According to r2SCAN, a C-on-Si antisite next to Al incorporated on the Si sublattice in zinc-blende carborundum (lowest-energy configuration for each charge state) (remark: not checked against measurements) has a charge-state -1 relaxation volume, Fermi level pinned to the valence band edge of -6.0 Å^3, a relaxation volume in charge state -1 with the Fermi level at the conduction band minimum of -5.6 Å^3, a (dE_f/dε_∥)_min over orientations, (001) biaxial strain, tension positive, q = -1, E$_F$ = E$_{VBM}$ of 100 meV/%, a max. slope of formation energy vs. (001) biaxial tensile strain across orientational variants of the defect, q = -1, E$_F$ = VBM of 122 meV/%, a rate of change of the formation energy with uniaxial-stress tensile strain along [110], q = -1, Fermi energy at the valence band edge, lowest value over orientations of 47 meV/% and a formation energy change per unit tensile strain under [110] uniaxial stress, highest value over orientations, q = -1, E$_F$ at the valence band maximum of 67 meV/%.